Simulation summary

Crystal, Symmetry, System, measured, Method, Remark, E_f [eV atom⁻¹]
Hf2TaNbC4, C2/m, -, -, AM05, doubtful: it includes the strain energy of another functional's geometry, -0.9
Al12SbP3As8, Cm, -, -, PET-MAD-S 1.6 (machine-learned potential), -, -0.6
Au2BrCl, I4_1md, -, -, SevenNet-0 (machine-learned potential), -, -0.2
Cs2SnPbI6, Pmn21, -, -, revPBE, doubtful: it includes the strain energy of another functional's geometry, -1.1
Ta2NbP3, Amm2, -, -, DFT (r2SCAN), doubtful: it includes the strain energy of another functional's geometry, -1.0
CdHgTe2, P3m1, -, -, DFT (r2SCAN), doubtful: it includes the strain energy of another functional's geometry, -0.4
WMo3S6Te2, Pm, -, -, optB88-vdW, -, -0.8
BiSbSTe2, R3m, "sheet, 1 layer", -, PBEsol+D3, doubtful: it includes the strain energy of another functional's geometry, -0.1
TiTa2Al9, C2/m, -, -, r2SCAN+rVV10, doubtful: it includes the strain energy of another functional's geometry, -0.4
TiMoN2, P-6m2, -, -, DFT (PBE), -, -0.9
TaMo3CN3, P3m1, -, -, revPBE+SOC, doubtful: it includes the strain energy of another functional's geometry, -0.3
Bi3Sb5S6Se6, -, 2D sheet, -, DFT (LDA), doubtful: it includes the strain energy of another functional's geometry, -0.3
ZrPdNi2Si4, Pm, -, -, SCAN, doubtful: it includes the strain energy of another functional's geometry, -0.5
SiGe7, P-43m, -, -, r2SCAN+rVV10, doubtful: it includes the strain energy of another functional's geometry, 0.0
Ti2S3O, Amm2, -, -, DFT (PBEsol), -, -1.7
TeO3 (tellurium trioxide), Pnma, -, TeO3 (R-3c): formation enthalpy -83.6 kcal/mol, MACE-MPA-0+D3(BJ) (machine-learned potential), -, -1.1
Ga2TeSe, P3m1, -, -, MACE-MPA-0+D3(BJ) (machine-learned potential), -, -0.4
Si5C3SnGe, Cm, -, -, AM05, doubtful: it includes the strain energy of another functional's geometry, 0.2
BeFeCoSi, F-43m, -, -, SevenNet-0 (machine-learned potential), -, -0.5
Ti2TaNbNi4Al8, Fmm2, -, -, DFT (PBEsol), -, -0.3
Al3InSb4, Pm-3m, -, -, DFT (PBEsol), -, 0.1
beta-gallium(II) telluride, -, -, "GaTe (C2/m): formation enthalpy -78.8 kJ/mol (298 K, calorimetry)", PBE+D3(BJ), -, -0.3
PtPdNi2Si4, Pm, -, -, PET-OMat-S (machine-learned potential), -, -0.5
SrLaSn8, Amm2, -, -, DFT (r2SCAN), doubtful: it includes the strain energy of another functional's geometry, -0.4